Compound & Case & Theory & Remark & Result \\
\hline
adsorbate-free Ir(111) & Co atom (in C11H10Co2O5; bonded to 5 C and Co) of the adsorbed product of the step CCTBA → CO* + C11H10Co2O5* (CCTBA dissociates at its Co-C bond), surface concentration Γ = 0.98 nm⁻² & r2SCAN ΔSCF on r2SCAN+rVV10 geometries & not checked against measurements; the product may have lower forms; less sure for a transition metal in a compound & initial-state part of the Co 2p3/2 shift (relative to Co bonded to 5 C and Co in gaseous CCTBA, after adding the adsorbate-free surface's work function) 0.53 eV \\
hydroxylated m-HfO$_2$($\bar{1}$11) slab with 2.3 singly coordinated and 2.3 bridge-bonded OH groups per nm² of surface & Co atom (in C2CoNO3; bonded to N and 2 C, and to O of the surface) of the adsorbed product of the step Co(CO)3(NO) → Co(CO)2(NO)* + CO, surface concentration Γ = 0.76 nm⁻² & r2SCAN ΔSCF on r2SCAN+rVV10 geometries & not checked against measurements; the product may have lower forms; less sure for a transition metal in a compound & initial-state term of the Co 2p3/2 core-level binding-energy shift relative to Co with one N and 3 C neighbours in gaseous Co(CO)$_3$(NO) -0.89 eV \\